Calculated properties

formula, symmetry, system, theory, remark, result
amorphous In-Ga-Zn oxide (In:Ga:Zn = 3:1:1), -, "O atom (bonded to 3 In and 1 Ga; 3.65 Å from the defect) at an O vacancy (charge 0; the missing O was bonded to 2 In and 2 Zn; nearest metals Zn at 1.5 Å, In at 1.9 Å, In at 2.3 Å, Zn at 2.3 Å and Zn at 3.5 Å)", LAK on r2SCAN geometries, such values missed their lab check; a learned potential made the glass; it may ionize in a larger cell, C_Q (e²qQ/h) of ¹⁷O -3.54 MHz
vacuum-separated ZrO2 (010) slab containing 6 cation planes and constructed from the non-centrosymmetric orthorhombic structure (space group Pca2_1), -, "polarization along c, 2×1 in-plane cell, no adsorbates, 1 Ge-for-Zr substitutions per 54 Å² cell, dopants one cation layer below the surface", r2SCAN+rVV10, not checked against measurements, site-averaged germanium effective coordination number 5.9; average Ge bond length 1.910 Å; ⟨q_Bader⟩ of Ge 2.52 e; avg. bond-vector change (far from dopants) 0.02 Å
single interstitial Al atom in a-Hf2Si2O5N2, -, "defect charge +1, EF at mid-gap, mean over cells (lowest-energy site in each)", DFT-r2SCAN, not checked against measurements; a learned potential made the glass; charge or spin leaves the guest in some cells, solution energy with respect to elemental bulk Al -1.20 eV; solution energy relative to an isolated Al atom -4.79 eV
"zinc- and hafnium-codoped wurtzite AlN, with 16.7% and 16.7% of cation sites occupied, respectively", -, "(0001)-oriented film at -3% epitaxial strain, biaxial, one Al32Zn8Hf8N48 special quasirandom structure, uniform switching through the hexagonal layered (h-BN-type) phase", HSE06 on r2SCAN+rVV10 geometries, not checked against measurements, polarisation switching barrier 520.2 meV per formula unit
tetragonal BaTiO3, P4mm, Nb on Ba's site, r2SCAN with HSE06 band edges + a polaron self-interaction correction, the perfect host is probably unstable at 0 K; less sure for a partly filled d or f shell; the host's gap is unsure, triple donor level (3+/2+) above Ev 2.44 eV; triple donor level (3+/2+) below Ec 0.87 eV
o-HfO2, "Pca21, no. 29", "substitutional tantalum impurity at the hafnium site, charge -2, spin 1/2, about C1 symmetry, nucleus: O with 1 Ta at 2.06 Å and 2 Hf at 2.12 to 2.13 Å, 2.06 Å from the atom with the most spin", r2SCAN on HSE06 geometries, this charge is never the stable one; the electron may be partly the host's own; in a test radical the isotropic part was over 25% off the all-electron value, isotropic hyperfine parameter a for ¹⁷O -4.74 MHz; anisotropic ¹⁷O hyperfine coupling constant b (A∥ = a + 2b) -3.88 MHz
alpha-cristobalite SiO2 (101) surface carrying 4.9 × 10¹⁴ single silanols/cm², -, "band of the Hf-O stretch of OH bonded to Hf (mixed with the bend of OH bonded to Hf; the 2nd highest in wavenumber of 3 such; one mode per cell) at the reacting site before the step Hf-O-H* + SiH(NMe2)3 → Hf-O-SiH(NMe2)2* + HNMe2 (earlier: HfCl4 binds at O-H and loses Cl as HCl, then H2O replaces the grafted group's Cl with OH, releasing HCl (three times)), 1.6 nm² per periodic cell", r2SCAN+rVV10, -, ⟨d⟩ of the stretching bonds 1.987 Å; Cartesian IFC between the bonded atoms in the bond direction 17.2 eV/Å²
fluorine interstitial (F_i) in amorphous InGaZnO4, -, "charge -1, as a fluoride ion, with F bonded to In at 2.10 Å, Zn at 2.24 Å, In at 2.32 Å", DFT-r2SCAN, a learned potential made the glass, highest harmonic frequency from a partial Hessian of the defect atoms only 422 cm-1; Bader charge on that F atom -0.80 e
amorphous In-Zn oxide (In:Zn = 2:1), -, "O atom (bonded to 2 In and 2 Zn; 2.78 Å from the defect) at an O vacancy holding one H (charge +1; as H on metal; the missing O was bonded to 4 In and 1 Zn; nearest metals Zn at 2.1 Å, In at 2.3 Å, In at 2.3 Å, In at 2.5 Å and In at 2.7 Å)", LAK on r2SCAN geometries, such values missed their lab check; a learned potential made the glass, C_Q (e²qQ/h) of ¹⁷O 2.14 MHz
bare (10-10) face of AlN, -, "C atom (in C5H2F5O2; bonded to O and 2 C, and to N of the surface) of reacted hexafluoroacetylacetone (enol) (split into C5H2F5O2 (on Al and N) and F (on Al)), at a coverage of 1.08/nm²", r2SCAN+rVV10, other products may be lower, d_C-O 1.42 Å; length of the shortest carbon–carbon bond 1.53 Å; max. C-C bond distance 1.66 Å; adsorbate–surface C–N bond length 1.46 Å; height above the topmost non-hydrogen atom of the adsorbate-free surface 1.3 Å
rutile GeO2, "P42/mnm, no. 136", "substitutional arsenic impurity at the germanium site next to a substitutional gallium impurity at the germanium site, lowest formation energy configuration for each q", DFT-HSE06, not checked against measurements, "change in defect formation energy at -1.5% volumetric strain under hydrostatic deformation, charge state 0 33 meV; change in defect formation energy at +1.5% volumetric strain under hydrostatic deformation, charge state 0 -35 meV; change in defect formation energy at -2% biaxial strain in the (001) plane for charge state 0 50 meV; change in defect formation energy at +2% biaxial strain in the (001) plane for charge state 0 -61 meV; formation energy change ΔE_form of the defect in charge state 0 (uniaxial stress ∥ [100], -1% strain) 7 meV; formation energy change ΔE_form of the defect in charge state 0 (uniaxial stress ∥ [100], +1% strain) -8 meV"
TiC, Fm-3m, "Ca on Ti's site, rich limits set by the pure elements or spontaneous vacancies, ignoring other compounds", RPBE on r2SCAN geometries, not checked against measurements, "Ca impurity formation energy in the Ti-rich limit, referenced to bulk Ca 4.24 eV; Ca impurity formation energy in the C-rich limit, referenced to bulk Ca 3.74 eV"
Cu, "Fm-3m, no. 225", "cleavage through a sheet of Mn on Cu sites in the (111) plane, 1 Mn per 2 primitive in-plane unit cells (planar density 9.04 × 10¹⁴ cm⁻²), electrically neutral cell, fracture plane between layers initially 2.06 Å apart", RPBE on rescaled r2SCAN geometries, not checked against measurements, relaxed work of separation W_sep (both surfaces combined) 2.37 J/m^2
V_O in a-In-Nb-O (In:Nb = 5:1), -, site-averaged, HISS, a learned potential made the glass; not checked against measurements; only 5 of 12 sites gave a value; in r2SCAN it would probably ionise first at most sites; a larger cell would probably lower r2SCAN's barrier at most sites, "Ea,min (single vacancy hop, q = 0) 1.93 eV"
macedonite (PbTiO3), -, substitutional vanadium impurity at the titanium site, DFT-HSE06, this method missed its lab check on levels, "zero-phonon energy for electron capture at a centre of charge +1 2.07 eV; dFC (electron capture, initial charge state +1) 0.92 eV; mean phonon energy Eph for capture of an electron by the +1 charge state 84 meV; Huang–Rhys factor (lower bound) for electron capture in the +1 charge state 10.9; classical electron capture barrier ΔEb (initial charge +1) 0.36 eV; peak photon energy emitted if electron capture by the +1 charge state is radiative 1.15 eV"
ordered Hf0.5Zr0.5O2, "Pc, no. 7", "substitutional strontium impurity at the hafnium site next to an oxygen vacancy, ferroelectric orthorhombic phase with alternating (001) planes of Hf and Zr, q = 0, at the O site neighboring 2 Hf at 2.04–2.13 Å and 1 Zr at 2.17 Å", DFT-r2SCAN, "such values missed their lab check, which had only other elements", Hf 4f EB(defective) − EB(pristine) in the initial-state picture for an atom 3.0 Å from the defect centre 0.01 eV; Zr 3d EB(defective) − EB(pristine) in the initial-state picture for an atom 3.0 Å from the defect centre 0.03 eV; Zr 3d EB(defective) − EB(pristine) in the initial-state picture for an atom 5.2 Å from the defect centre 0.34 eV